Calculated properties

1. hydrogen-passivated Si₀.₅Ge₀.₅(100)-2×1 surface with a single H bonded to every dimer atom, etch step (*Ge)(*GeH)(*Si)SiH + HF(g) → (*Ge)(*GeH)SiHF + *SiH (HF breaking the Si-Si back bond), Si site with initial bond lengths Si–H 1.49 Å, Si–Si 2.36 Å, Si–Ge 2.40 and 2.45 Å, cleavage of the 2.36 Å bond, 1.22 nm² surface cell: transition-state theory on HSE06-D3(BJ)//r2SCAN+rVV10 with a ωB97M-V cluster correction (remark: r2SCAN+rVV10 missed its lab check on barriers; one random arrangement of the alloy) log10(r/s⁻¹) for barrier crossing per vacant site from the gas at 1 Torr and 25 °C -23.0, log10(r/s⁻¹) for barrier crossing per vacant site from the gas at 1 Torr and 250 °C -11.8, log10(r/s⁻¹) for barrier crossing per vacant site from the gas at 1 Torr and 600 °C -5.6, log₁₀ of the surface reaction rate constant k (s⁻¹) from the adsorbed state at 25 °C -16.8, log₁₀ of the surface reaction rate constant k (s⁻¹) from the adsorbed state at 250 °C -4.4
2. gas-phase reaction Al(MeCp)(CH3)2 → Al(MeCp) + C2H6: ωB97M-V//PBE0-D3(BJ) (remark: not checked against measurements) reaction enthalpy at 298 K 51.2 kJ/mol
3. gas-phase dissociative electron attachment e⁻ + SiF2(NHtBu) → SiF(NHtBu) + F⁻: B2GP-PLYP-D3(BJ)//ωB97X-D3(BJ) (remark: not checked against measurements) 0 K thermochemical threshold energy 1.18 eV
4. amorphous In-Ga-Zn oxide (In:Ga:Zn = 5:1:3), H atom (neighbours Zn at 1.79 Å (which has 4 O), In at 1.96 Å (5 O); nearest O at 2.33 and 2.41 Å) with the most spin in its sphere at interstitial H (charge 0; as H on metal; nearest metals Zn at 1.8 Å, In at 2.0 Å, In at 2.7 Å, Zn at 2.9 Å and Zn at 3.6 Å): LAK on r2SCAN geometries (remark: a learned potential made the glass; the structure isn't a minimum in HSE06; this form is never the stable one in HSE06) isotropic hyperfine constant A_iso of ¹H 709 MHz, ¹H hyperfine interaction along the principal axis of weakest coupling 706 MHz, intermediate-magnitude principal value of the ¹H hyperfine tensor 707 MHz, principal value of A(¹H) with the largest magnitude 715 MHz